DFT results

B2 MnPd [Pm-3m] (+2.4% biaxial strain in the (001) plane) was studied in PBEsol (remark: not the ground state; doubtful), where its Fermi-surface average of vF equals 5.734 10⁵ m/s and its E_strain equals -3.837 meV atom⁻¹.